Within hybrid DFT (HSE06), a Ga DB (N_3 back-bonds) with added H, Si₃N₄ on polar GaN, near-interface (distance from interface 1 0.6 Å, within GaN, (0001) Ga-face in contact with Si₃N₄) (remark: one site in one model; shallow levels aren't counted; a lower structure may be missing; a form with H as a separate proton is probably lower) is found to have a charge state with the lowest formation energy at every Fermi level in the GaN gap of 0.00 e.

Within TASK, a three-N-backbonded Ga dangling bond plus SH near the interface between SiO₂ and the polar faces of GaN (distance from interface 1 0.6 Å, within GaN, (0001) Ga-face in contact with SiO₂) (remark: one site in one model; shallow levels aren't counted; a lower structure may be missing; the passivant also bonds to other atoms; a nearby site is lower; a lower state of another sort isn't counted; its depth differs with its charge) is found to have a charge state with the lowest formation energy at every Fermi level in the GaN gap of 0.00 e.